Relaxed structures from a DFT study of Au on B's site at the As core of the 30° Shockley partial in BAs (F-43m)

They can include metastable forms and reference structures, such as a clean host or a free molecule. Learned potentials proposed many of the starting structures, and made any amorphous part.

The defect in the dipole's cell (As288AuB287), relaxed in r2SCAN:
576
Lattice="18.0959 -16.6167 0.8433 17.1672 16.6167 -0.6945 0 0 13.5337" pbc="T T T"
As 10.556 7.953 -0.262
B 10.559 5.854 -0.226
As 22.319 7.933 -0.153
B 12.531 8.637 -0.166
B 24.259 8.633 -0.219
B 14.589 3.11 -0.06
As 14.535 5.18 -0.114
As 20.4 5.176 -0.095
B 16.487 5.863 -0.093
B 22.338 5.873 -0.141
As 16.463 7.931 -0.105
B 18.415 8.611 -0.103
As 12.544 10.721 -0.145
As 18.412 10.674 -0.08
B 20.357 11.345 -0.105
B 14.52 11.397 -0.084
As 20.368 13.397 -0.055
B 12.85 0.342 0.042
As 18.512 2.414 -0.022
B 20.446 3.109 -0.048
As 14.564 13.472 -0.015
B 16.537 14.162 0.009
As 10.976 -0.376 0.085
B 18.596 0.342 0.064
B 10.955 -2.47 0.223
B 22.654 -2.406 0.225
As 9.069 -3.31 0.341
As 24.71 -5.851 0.385
B 9.06 -5.325 0.373
As 26.685 -3.015 0.423
As 7.092 -5.941 0.484
B 26.682 -5.127 0.475
B 5.137 -2.597 0.521
As 5.161 -0.581 0.571
B 28.704 -2.372 0.777
B 3.353 0.31 0.83
As 34.759 -0.36 0.979
B 32.847 0.352 1.024
As 3.581 2.398 1.045
As 28.848 -0.294 1.158
B 5.592 3.082 1.157
As 5.613 5.186 1.192
B 29.113 3.185 1.297
As 29.14 5.233 1.321
B 7.601 5.865 1.337
B 25.253 5.912 1.439
As 25.241 7.959 1.443
B 9.574 8.671 1.396
As 8.273 -0.581 1.457
As 9.668 2.381 1.512
As 27.18 2.522 1.486
As 11.579 5.186 1.5
As 23.323 5.193 1.537
As 13.522 7.951 1.542
As 21.436 2.421 1.644
B 11.622 3.107 1.564
B 23.36 3.127 1.581
As 17.473 5.175 1.609
B 13.541 5.874 1.558
B 19.42 5.863 1.597
As 19.397 7.93 1.585
B 15.485 8.63 1.583
B 21.345 8.619 1.553
As 15.491 10.705 1.609
As 21.34 10.681 1.57
B 17.452 11.386 1.624
B 10.005 0.324 1.737
B 21.533 0.35 1.727
As 15.581 2.415 1.659
B 17.524 3.105 1.658
As 17.487 13.46 1.688
B 19.445 14.144 1.675
As 13.758 -0.357 1.789
As 19.602 -0.348 1.758
As 25.395 -0.294 1.752
B 15.686 0.344 1.764
As 15.791 -14.174 1.861
B 17.752 -13.478 1.859
As 17.8 -11.405 1.917
B 19.765 -10.718 1.941
B 15.867 -7.944 1.947
As 15.852 -5.877 1.93
B 17.798 -5.184 1.923
As 11.916 -3.14 1.928
As 17.754 -3.113 1.869
B 13.842 -2.429 1.873
B 19.697 -2.42 1.869
B 13.915 -10.698 1.959
As 13.921 -8.636 1.973
As 19.782 -8.641 1.959
B 21.746 -7.95 2.004
As 21.738 -5.87 1.98
B 11.947 -5.208 1.976
B 23.7 -5.171 2.041
As 23.666 -3.091 1.967
B 8.088 -2.559 2.005
B 25.618 -2.356 2.023
As 25.701 -8.652 2.148
B 10.025 -7.981 2.069
As 10.017 -5.933 2.067
As 27.679 -5.848 2.211
B 6.119 -5.239 2.202
As 6.122 -3.175 2.222
B 27.164 0.57 2.174
B 29.665 -5.189 2.379
As 29.702 -3.11 2.453
B 31.705 -2.439 2.529
As 2.37 -0.378 2.516
Au 6.362 0.36 2.452
B 0.456 0.342 2.555
As 31.895 -0.354 2.7
B 30.021 0.35 2.778
As 30.079 2.453 2.929
As 6.679 2.644 2.976
B 28.169 5.922 3.032
B 8.672 3.139 3.14
B 26.208 3.286 3.137
As 8.638 5.213 3.076
As 26.208 5.29 3.128
As 10.575 7.984 3.125
B 10.593 5.904 3.16
B 22.345 5.873 3.241
As 22.323 7.935 3.23
B 24.266 8.63 3.162
B 12.541 8.657 3.221
As 12.548 10.735 3.243
As 12.626 2.41 3.306
As 24.326 2.458 3.276
B 14.579 3.106 3.328
B 20.453 3.108 3.334
As 14.53 5.179 3.272
As 20.405 5.176 3.288
B 16.485 5.865 3.292
As 16.465 7.936 3.279
B 18.419 8.621 3.281
As 18.42 10.691 3.305
B 14.521 11.405 3.305
B 20.371 11.374 3.282
As 20.391 13.444 3.343
B 18.617 0.343 3.443
B 24.36 0.368 3.39
As 18.518 2.414 3.36
As 14.559 13.478 3.377
B 16.531 14.167 3.401
As 18.704 -14.183 3.539
B 16.764 -2.422 3.547
As 10.811 -0.388 3.522
As 16.686 -0.35 3.461
As 22.476 -0.336 3.458
B 12.744 0.339 3.468
B 14.847 -13.465 3.579
B 20.686 -13.493 3.573
As 14.881 -11.396 3.631
As 20.74 -11.412 3.634
B 16.832 -10.708 3.616
As 16.844 -8.637 3.635
B 18.798 -7.947 3.643
As 18.785 -5.875 3.625
B 14.87 -5.188 3.619
B 20.739 -5.184 3.65
As 14.829 -3.12 3.569
As 20.695 -3.112 3.588
B 10.926 -2.452 3.619
B 22.641 -2.406 3.612
B 22.715 -10.722 3.709
As 11.006 -8.651 3.736
As 22.736 -8.636 3.714
B 12.946 -7.95 3.674
As 12.932 -5.888 3.659
As 9.007 -3.15 3.743
B 24.711 -7.947 3.807
As 24.713 -5.851 3.768
B 9.024 -5.226 3.766
As 26.7 -3.029 3.801
As 7.088 -5.927 3.867
B 26.689 -5.133 3.856
B 5.159 -2.471 3.991
B 27.225 0.566 3.997
B 28.733 -2.389 4.139
As 5.105 -0.393 4.31
B 3.267 0.355 4.278
As 34.735 -0.356 4.393
As 28.981 -0.317 4.418
B 32.817 0.352 4.436
As 3.555 2.443 4.425
B 5.558 3.197 4.56
B 29.133 3.192 4.646
As 5.593 5.25 4.599
As 27.213 2.514 4.715
As 29.147 5.236 4.693
B 7.598 5.879 4.724
B 25.251 5.915 4.85
As 25.24 7.962 4.843
B 9.574 8.677 4.783
As 9.646 2.388 4.907
As 11.573 5.182 4.888
As 23.321 5.195 4.929
B 13.537 5.87 4.946
As 13.521 7.949 4.927
B 21.341 8.617 4.935
As 25.523 -0.279 5.012
As 15.583 2.415 5.04
As 21.432 2.421 5.036
B 11.613 3.096 4.961
B 17.525 3.105 5.039
B 23.355 3.129 4.971
As 17.474 5.175 4.991
B 19.42 5.863 4.979
As 19.396 7.93 4.967
B 15.485 8.629 4.968
As 15.493 10.703 4.992
As 21.335 10.678 4.955
B 17.454 11.388 5.009
B 15.691 0.343 5.132
B 21.515 0.349 5.136
As 17.487 13.461 5.073
B 19.437 14.162 5.064
B 17.744 -13.475 5.246
As 13.767 -0.357 5.153
As 19.592 -0.349 5.161
B 9.777 0.318 5.21
As 15.782 -14.174 5.252
As 17.797 -11.403 5.301
B 13.919 -10.695 5.338
B 19.762 -10.712 5.324
As 19.781 -8.636 5.342
B 15.868 -7.944 5.329
As 15.852 -5.877 5.313
B 17.798 -5.185 5.307
As 11.915 -3.141 5.304
As 17.752 -3.115 5.254
As 23.68 -3.079 5.345
B 13.841 -2.43 5.25
B 19.695 -2.421 5.256
As 13.923 -8.635 5.355
B 10.024 -7.978 5.438
B 21.746 -7.943 5.39
As 10.016 -5.927 5.427
As 21.741 -5.864 5.363
B 11.948 -5.209 5.354
B 23.707 -5.163 5.422
B 25.644 -2.343 5.387
As 25.702 -8.642 5.538
B 8.028 -2.546 5.508
As 27.676 -5.842 5.601
B 6.109 -5.259 5.587
As 6.103 -3.206 5.635
B 29.659 -5.181 5.77
As 29.69 -3.098 5.85
B 31.685 -2.431 5.923
As 7.997 -0.537 5.873
As 2.316 -0.358 5.927
B 6.178 0.354 5.912
B 0.431 0.356 5.959
As 31.796 -0.34 6.117
B 29.848 0.384 6.201
As 6.522 2.415 6.226
As 30.029 2.465 6.319
B 28.176 5.908 6.411
B 8.574 3.043 6.504
B 26.27 3.115 6.508
As 8.579 5.152 6.462
As 26.244 5.197 6.502
B 10.559 5.861 6.544
As 10.557 7.958 6.508
B 24.259 8.635 6.543
B 22.339 5.873 6.625
As 22.319 7.934 6.613
B 12.531 8.64 6.603
As 12.544 10.723 6.623
B 24.511 0.381 6.738
As 12.639 2.409 6.686
As 18.512 2.413 6.744
As 24.349 2.44 6.651
B 14.587 3.108 6.71
B 20.446 3.109 6.718
As 14.534 5.181 6.656
As 20.4 5.176 6.671
B 16.488 5.866 6.676
As 16.466 7.938 6.663
B 18.421 8.623 6.665
As 18.422 10.693 6.689
B 14.519 11.399 6.685
B 20.373 11.38 6.666
As 20.392 13.453 6.725
As 16.668 -0.352 6.845
As 22.559 -0.337 6.818
B 12.795 0.336 6.826
B 18.596 0.341 6.829
As 14.561 13.473 6.755
B 16.53 14.167 6.782
As 18.7 -14.172 6.926
B 16.759 -2.424 6.93
As 10.894 -0.38 6.885
B 14.823 -13.471 6.967
B 20.68 -13.466 6.958
As 14.872 -11.399 7.016
As 20.734 -11.393 7.023
B 16.827 -10.709 7.001
As 16.843 -8.638 7.019
B 18.798 -7.947 7.028
As 12.928 -5.891 7.04
As 18.788 -5.874 7.009
B 14.867 -5.19 7.002
B 20.743 -5.181 7.034
As 14.824 -3.121 6.951
As 20.702 -3.107 6.97
B 10.935 -2.467 6.996
B 22.655 -2.406 6.991
B 22.705 -10.689 7.108
As 11.001 -8.653 7.115
As 22.73 -8.617 7.11
B 12.944 -7.954 7.056
B 9.05 -5.298 7.144
As 9.045 -3.274 7.127
B 24.708 -7.94 7.195
As 7.09 -5.939 7.248
As 24.711 -5.845 7.155
B 26.683 -5.124 7.244
As 26.685 -3.013 7.192
B 5.166 -2.474 7.369
B 28.704 -2.371 7.545
As 5.204 -0.371 7.554
B 3.317 0.355 7.624
As 34.73 -0.355 7.766
B 32.827 0.355 7.804
As 3.539 2.439 7.804
As 28.848 -0.294 7.926
B 5.546 3.121 7.901
As 5.594 5.201 7.958
B 29.113 3.184 8.063
As 29.14 5.232 8.086
B 7.583 5.862 8.106
B 25.254 5.906 8.201
As 25.243 7.951 8.202
B 9.568 8.666 8.165
As 9.653 2.369 8.273
As 27.18 2.522 8.253
B 11.614 3.095 8.333
B 23.361 3.126 8.346
As 11.569 5.174 8.268
As 23.324 5.19 8.302
B 13.534 5.868 8.327
As 13.518 7.946 8.31
B 21.343 8.615 8.317
As 21.34 10.677 8.334
As 15.582 2.413 8.425
As 21.437 2.42 8.409
B 17.525 3.104 8.424
As 17.474 5.174 8.376
B 19.42 5.862 8.363
As 19.397 7.929 8.351
B 15.483 8.629 8.351
As 15.491 10.704 8.376
B 17.453 11.39 8.392
B 19.445 14.158 8.446
As 8.086 -0.564 8.498
As 13.755 -0.36 8.548
As 19.605 -0.349 8.522
As 25.395 -0.293 8.52
B 9.902 0.312 8.549
B 15.684 0.342 8.524
B 21.534 0.349 8.492
As 17.488 13.464 8.457
As 15.784 -14.171 8.632
B 17.743 -13.469 8.63
As 17.755 -3.115 8.634
B 13.841 -2.433 8.636
B 19.698 -2.42 8.635
As 17.795 -11.399 8.687
B 13.915 -10.699 8.725
B 19.758 -10.708 8.713
As 13.922 -8.637 8.738
As 19.779 -8.633 8.73
B 15.868 -7.946 8.713
As 15.853 -5.878 8.695
B 11.948 -5.213 8.739
B 17.799 -5.186 8.689
As 11.915 -3.145 8.691
As 23.666 -3.089 8.736
B 10.027 -7.987 8.827
B 21.741 -7.938 8.781
As 10.02 -5.94 8.824
As 21.736 -5.864 8.753
B 23.699 -5.168 8.811
B 8.066 -2.574 8.814
B 25.618 -2.355 8.791
As 25.696 -8.654 8.92
B 27.163 0.571 8.942
As 27.676 -5.85 8.98
B 6.118 -5.265 8.964
As 6.127 -3.214 8.997
B 29.661 -5.191 9.147
As 29.699 -3.111 9.221
B 6.345 0.314 9.191
B 31.699 -2.44 9.298
As 2.361 -0.363 9.291
B 0.445 0.349 9.334
As 31.883 -0.354 9.475
B 30.013 0.351 9.552
As 6.557 2.38 9.574
As 30.077 2.454 9.699
As 8.582 5.139 9.838
B 28.17 5.919 9.797
B 8.584 3.028 9.874
B 26.207 3.286 9.904
As 26.208 5.289 9.894
B 10.558 5.855 9.925
As 10.555 7.954 9.891
B 24.271 8.609 9.922
As 24.325 2.458 10.043
As 14.529 5.176 10.038
B 22.345 5.868 10.006
As 16.464 7.935 10.045
As 22.323 7.927 9.994
B 12.528 8.639 9.987
B 18.42 8.62 10.047
As 12.54 10.724 10.009
B 20.378 11.374 10.045
As 12.628 2.403 10.068
As 18.52 2.413 10.126
B 14.58 3.104 10.093
B 20.454 3.106 10.099
As 20.406 5.173 10.053
B 16.485 5.864 10.058
As 18.423 10.691 10.069
B 14.515 11.398 10.071
As 20.408 13.445 10.099
As 14.555 13.474 10.143
As 16.692 -0.351 10.22
As 22.475 -0.336 10.225
B 12.758 0.332 10.223
B 18.621 0.342 10.205
B 24.358 0.369 10.157
B 16.526 14.164 10.166
As 18.697 -14.177 10.31
B 20.676 -13.479 10.346
As 14.832 -3.123 10.332
B 16.767 -2.423 10.311
As 10.832 -0.395 10.279
B 14.845 -13.463 10.35
As 14.88 -11.395 10.4
As 20.734 -11.405 10.406
B 16.83 -10.706 10.387
As 16.843 -8.635 10.405
B 12.947 -7.953 10.439
B 18.797 -7.946 10.415
As 12.935 -5.892 10.423
As 18.784 -5.874 10.395
B 14.872 -5.191 10.384
B 20.737 -5.181 10.421
As 20.694 -3.111 10.358
B 10.932 -2.465 10.382
B 22.64 -2.405 10.38
B 22.711 -10.724 10.479
As 11.007 -8.656 10.498
As 22.734 -8.639 10.487
As 24.712 -5.853 10.537
B 9.036 -5.261 10.525
As 9.024 -3.201 10.508
B 24.708 -7.95 10.577
As 7.096 -5.959 10.623
B 26.687 -5.135 10.624
As 26.698 -3.03 10.569
B 5.199 -2.499 10.731
As 5.331 -0.411 10.848
B 27.221 0.567 10.767
B 28.73 -2.39 10.907
B 3.404 0.33 10.964
As 34.731 -0.358 11.159
As 28.975 -0.317 11.189
B 32.813 0.352 11.207
As 3.563 2.417 11.177
B 5.567 3.086 11.273
As 5.605 5.175 11.334
B 29.131 3.194 11.415
As 27.211 2.515 11.484
As 29.145 5.238 11.461
B 7.588 5.85 11.486
B 9.567 8.664 11.549
B 25.251 5.912 11.618
As 25.241 7.957 11.611
As 9.635 2.354 11.658
B 11.606 3.085 11.716
B 23.355 3.129 11.739
As 11.565 5.167 11.651
As 23.32 5.193 11.696
B 13.531 5.863 11.71
B 19.42 5.859 11.744
As 13.517 7.942 11.692
As 19.394 7.923 11.733
B 15.482 8.625 11.733
B 21.341 8.606 11.698
As 21.335 10.661 11.716
As 25.52 -0.278 11.779
As 15.587 2.414 11.804
As 21.432 2.421 11.803
B 17.527 3.104 11.804
As 17.474 5.173 11.757
As 15.491 10.699 11.757
B 17.453 11.383 11.772
As 17.489 13.456 11.832
B 19.446 14.143 11.816
As 13.794 -0.359 11.905
As 19.59 -0.348 11.928
B 15.708 0.343 11.89
B 21.513 0.349 11.903
As 15.782 -14.173 12.022
B 17.747 -13.475 12.019
As 17.752 -3.114 12.022
B 13.851 -2.432 12.013
B 19.694 -2.419 12.024
B 9.846 0.298 11.958
As 17.797 -11.403 12.072
B 13.918 -10.694 12.107
B 19.763 -10.716 12.098
As 13.922 -8.634 12.123
As 19.781 -8.638 12.114
B 15.867 -7.943 12.098
As 15.851 -5.876 12.082
As 21.741 -5.866 12.133
B 11.953 -5.216 12.118
B 17.797 -5.184 12.075
As 11.928 -3.149 12.066
As 23.678 -3.079 12.113
B 10.028 -7.992 12.203
B 21.746 -7.948 12.16
As 10.025 -5.948 12.19
B 23.706 -5.164 12.19
B 8.056 -2.616 12.249
B 25.642 -2.342 12.154
As 25.697 -8.663 12.301
B 6.119 -5.302 12.335
As 27.673 -5.851 12.366
As 6.124 -3.272 12.363
B 29.655 -5.186 12.536
As 8.081 -0.604 12.548
As 29.688 -3.101 12.616
As 2.386 -0.38 12.636
B 6.249 0.274 12.578
B 31.684 -2.433 12.688
B 0.477 0.345 12.692
As 31.795 -0.342 12.884
B 29.848 0.384 12.969
As 6.544 2.348 12.981
As 30.029 2.466 13.087
As 8.581 5.133 13.224
B 28.175 5.909 13.181
B 8.582 3.017 13.267
B 26.268 3.117 13.277
As 26.243 5.199 13.272
As 12.644 2.411 13.448
As 24.348 2.441 13.419
B 24.51 0.381 13.506
As 16.669 -0.351 13.614
As 22.557 -0.336 13.586
As 18.718 -14.183 13.69
B 14.824 -13.471 13.736
B 20.704 -13.497 13.731
As 14.825 -3.12 13.72
As 20.701 -3.107 13.737
B 16.76 -2.422 13.698
As 14.872 -11.399 13.784
As 20.745 -11.418 13.788
B 16.827 -10.71 13.77
As 16.842 -8.638 13.787
B 12.943 -7.953 13.826
B 18.798 -7.948 13.796
As 12.927 -5.89 13.811
As 18.787 -5.874 13.777
B 14.866 -5.189 13.77
B 20.742 -5.181 13.801
B 22.721 -10.734 13.856
As 11 -8.653 13.887
As 22.739 -8.644 13.868
B 24.71 -7.949 13.957
